First-principles data

| formula | space group | case | functional | avg. transverse strain εT [%] |
|---|---|---|---|---|
| rhombohedral copper(I) gallium oxide | R3m, No. 160 | under uniaxial strain of +2.25% in the [112̄0] direction | GGA-PBEsol | -1.021 |